When an O atom (bonded to 1 In, 1 Ga and 2 Zn; 3.61 Å from the defect) at an O vacancy holding two H (charge +2; as one H on metal and a hydroxyl; the missing O was bonded to 1 In, 1 Ga and 2 Zn; nearest metals Ga at 1.8 Å, In at 2.1 Å, Zn at 2.4 Å, Zn at 2.5 Å and In at 3.5 Å) in InGaZnO4 (amorphous, quench rate = 270 K/ps) is calculated with r2SCAN (remark: such values missed their lab check; a learned potential made the glass), the quadrupole coupling C_Q of ¹⁷O is 2.60 MHz and the field-gradient asymmetry η is 0.25.